Crystal & Symmetry & Functional & Remark & Formation enthalpy [eV per atom] \\
\hline
Zr5PbC3Ge3 & P3m1 & DFT-PBEsol & - & -0.05 \\
CdLiI3 & C2/m & optB88-vdW & - & -1.18 \\
ZnFe2Hf2 & Immm & vdW-DF-cx & - & -0.28 \\
Hf2TiPd2Ni2Sb4 & Pm & DFT-PBEsol & - & -0.58 \\
GaN4 & C2/m & r2SCAN+D3(BJ) & - & 0.52 \\
PdAu2Ta & Pmmn & DFT-r2SCAN & - & -0.21 \\
NbGaO4 & C2/m & RPA@r2SCAN & - & -2.50 \\
HfMnO4 & P21/c & DFT-PBEsol & - & -2.64 \\
CuSbF6 & R-3 & MS0 & doubtful: it includes the strain energy of another functional's geometry & -1.96 \\
Ni3ZrSr2Sb4 & P-4m2 & DFT-HSE06 & - & -0.66 \\
InCuAgY & F-43m & PET-OMat-S (machine-learned potential) & - & -0.33 \\
ordered Sn0.25Ge0.75Se & Pmmm & rSCAN & - & -0.20 \\
CoRu2Pd3 & R32 & DFT-HSE06 & doubtful & 0.09 \\
NbSiSe & P4/nmm & mBEEF & doubtful: it includes the strain energy of another functional's geometry & -0.61 \\
KMnVF6 & P312 & DFT-PBEsol & - & -2.67 \\
MgZrHg & P4/nmm & rSCAN & - & -0.19 \\
VPt2TeSe5 & Cm & DFT-PBEsol & - & -0.42 \\
AgPtIr2Mo4 & Pmm2 & r2SCAN-L & doubtful: it includes the strain energy of another functional's geometry & -0.09 \\
Ta3Ir4Co & P4/mmm & DFT-PBEsol & - & -0.40 \\
Sn2InCu4Sb & Pmm2 & PET-OMat-S (machine-learned potential) & - & 0.04 \\
Pt3Fe8Pd & P2/m & DFT-r2SCAN & - & -0.19 \\
ordered Zr3Ga0.5Al0.5 & P-6m2 & DFT-PBEsol & - & -0.32 \\
Co6InGa3Al2 & Cm & DFT-r2SCAN & - & -0.18 \\
Sr2Mg2ZnIn3Si4 & Cm & DFT-r2SCAN & - & -0.16 \\
Cu2RbCsH4 & F-43m & DFT-PBEsol & - & -0.11 \\
GaCr & Fd-3m & DFT-PBEsol & - & 0.14 \\
Sn2Mn2Lu & I4/mmm & DFT-r2SCAN & not the ground state; doubtful & -0.24 \\
C7H8N4O & P21 & HSE06+D3(BJ) & doubtful: it relaxed to a cell whose proportions differ from the given one's by over 8% & -0.16 \\
In3ScCa2O8 & Cm & DFT-HSE06 & - & -2.39 \\
ScLaP2 & R-3m & DFT-PBEsol & - & -1.50 \\
CoV & P4/nmm & AM05 & doubtful: it includes the strain energy of another functional's geometry & -0.09 \\
CSn4 & I41/amd & DFT-r2SCAN & - & 0.65 \\